Computed values

| formula | symmetry | method | result |
|---|---|---|---|
| Ag2SiS3 | Cmc21 | r²SCAN | n-type DOS effective mass 0.26 m_e; 300 K effective density of conduction-band states NC 3.3e+18 per cm³; ΔE to next CB 0.91 eV; effective mass of holes 1.0 m_e; hole DOS mass mdh 1.9 m_e; NV (300 K) 6.6e+19 per cm³ |
| RbTiF5 | Imma, #74 | r²SCAN | n-type DOS effective mass 16 m_e; 300 K effective density of conduction-band states NC 1.5e+21 per cm³; ΔE to next CB 0.02 eV; effective mass of holes 5.0 m_e; hole DOS mass mdh 8.9 m_e; NV (300 K) 6.6e+20 per cm³ |
| C3H7N3O4S | P2_1/c, #14 | r2SCAN+rVV10 | n-type DOS effective mass 3.7 m_e; 300 K effective density of conduction-band states NC 1.8e+20 per cm³; ΔE to next CB 0.00 eV; effective mass of holes 8.8 m_e; hole DOS mass mdh 9.5 m_e; NV (300 K) 7.4e+20 per cm³ |
| CaGeO3 | R-3, #148 | r²SCAN | n-type DOS effective mass 0.43 m_e; 300 K effective density of conduction-band states NC 7.1e+18 per cm³; ΔE to next CB 2.45 eV; effective mass of holes 3.5 m_e; hole DOS mass mdh 16 m_e; NV (300 K) 1.6e+21 per cm³ |
| C16H14Ag2CuN6 | C2/c, #15 | r2SCAN+rVV10 | n-type DOS effective mass 11 m_e; 300 K effective density of conduction-band states NC 8.8e+20 per cm³; energy separation to the next conduction band of the same spin 0.00 eV; energy of the opposite-spin conduction band minimum above the CBM 1.63 eV; effective mass of holes 1.1 m_e; hole DOS mass mdh 3.7 m_e |
| Fr4AtBr3 | Cmmm, #65 | r2SCAN+rVV10 | n-type DOS effective mass 0.32 m_e; 300 K effective density of conduction-band states NC 4.5e+18 per cm³; ΔE to next CB 0.92 eV; effective mass of holes 3.5 m_e; hole DOS mass mdh 5.1 m_e; NV (300 K) 2.9e+20 per cm³ |
| FrLa(SeO4)2 | P-3, #147 | r²SCAN | n-type DOS effective mass 0.68 m_e; 300 K effective density of conduction-band states NC 1.4e+19 per cm³; ΔE to next CB 0.61 eV; effective mass of holes 5.6 m_e; hole DOS mass mdh 9.0 m_e; NV (300 K) 6.7e+20 per cm³ |
| LaSnF7 | P21/c | r²SCAN | n-type DOS effective mass 0.94 m_e; 300 K effective density of conduction-band states NC 2.3e+19 per cm³; ΔE to next CB 0.38 eV; effective mass of holes 20 m_e; hole DOS mass mdh 17 m_e; NV (300 K) 1.8e+21 per cm³ |